Task: estimate the r2SCAN result for Ba(OCN)I (space group Pnma).
Answer: wavenumber of the highest-lying longitudinal polar phonon 2288 1/cm

Task: estimate the r2SCAN result for pyrite-type RuTe2.
Answer: wavenumber of the highest-lying longitudinal polar phonon 260 1/cm

Q: What does r2SCAN give for CuAlTeS (space group I212121)?
A: The wavenumber of the highest-lying longitudinal polar phonon is 420 1/cm.

Task: estimate the r2SCAN and r2SCAN+rVV10 result for AgBO2 (space group C2/c).
Answer: wavenumber of the highest-lying longitudinal polar phonon 1157 1/cm

Task: estimate the r2SCAN and r2SCAN+rVV10 result for galena (PbS).
Answer: wavenumber of the highest-lying longitudinal polar phonon 225 1/cm
As measured, it has a zone-centre LO phonon of 204.8 cm⁻¹ (300 K).

Task: estimate the r2SCAN result for wurtzite-derived BeSiN2.
Answer: wavenumber of the highest-lying longitudinal polar phonon 1105 1/cm

Task: estimate the r2SCAN result for NaCd4P3 (space group R-3m).
Answer: wavenumber of the highest-lying longitudinal polar phonon 303 1/cm

Task: estimate the r2SCAN result for CsPrMo2O8 (space group Pccm).
Answer: wavenumber of the highest-lying longitudinal polar phonon 966 1/cm

Q: What does r2SCAN give for xenotime TmPO4?
A: The wavenumber of the highest-lying longitudinal polar phonon is 1194 1/cm.

Task: estimate the r2SCAN and r2SCAN+rVV10 result for vacancy-ordered double perovskite Rb2TeI6 (space group P4/mnc) (remark: has imaginary modes).
Answer: wavenumber of the highest-lying longitudinal polar phonon 177 1/cm

Task: estimate the r2SCAN and r2SCAN+rVV10 result for GeOSe (space group P21/c).
Answer: wavenumber of the highest-lying longitudinal polar phonon 926 1/cm

Task: estimate the r2SCAN result for ErAgW2O8 (space group C2/m).
Answer: wavenumber of the highest-lying longitudinal polar phonon 962 1/cm

Task: estimate the r2SCAN and r2SCAN+rVV10 result for Y4AgBiS8 (space group R3m).
Answer: wavenumber of the highest-lying longitudinal polar phonon 352 1/cm

Task: estimate the r2SCAN and r2SCAN+rVV10 result for Ba2SrCaTe4 (space group P2/m).
Answer: wavenumber of the highest-lying longitudinal polar phonon 185 1/cm

Task: estimate the r2SCAN and HSE06 result for GaRuF6 (space group R-3).
Answer: wavenumber of the highest-lying longitudinal polar phonon 655 1/cm

Task: estimate the r2SCAN result for AgPS3 (space group C2/m).
Answer: wavenumber of the highest-lying longitudinal polar phonon 636 1/cm

Task: estimate the r2SCAN+U and HSE06 result for CaMnTeO6 (space group P-31c).
Answer: wavenumber of the highest-lying longitudinal polar phonon 739 1/cm

Q: What does r2SCAN give for YAlS3 (space group Pnma)?
A: The wavenumber of the highest-lying longitudinal polar phonon is 421 1/cm.

Q: What does r2SCAN+U and HSE06 give for KNaMnO2 (space group Cccm)?
A: The wavenumber of the highest-lying longitudinal polar phonon is 607 1/cm.

Q: What does r2SCAN give for spinel Y2MgS4 (space group Fd-3m)?
A: The wavenumber of the highest-lying longitudinal polar phonon is 370 1/cm.

Q: What does r2SCAN and r2SCAN+rVV10 give for Ba2ZnAs2 (space group Ibam)?
A: The wavenumber of the highest-lying longitudinal polar phonon is 200 1/cm.

Task: estimate the r2SCAN+U+rVV10 and HSE06 result for K2MoCl6 (space group C2/m) (remark: has imaginary modes).
Answer: wavenumber of the highest-lying longitudinal polar phonon 370 1/cm

Q: What does r2SCAN+U+rVV10 and HSE06 give for MnC6O6N2H6S2F6 (space group P-1)?
A: The wavenumber of the highest-lying longitudinal polar phonon is 3148 1/cm.

Q: What does r2SCAN and r2SCAN+rVV10 give for ZnAs2O4 (space group P21/c)?
A: The wavenumber of the highest-lying longitudinal polar phonon is 803 1/cm.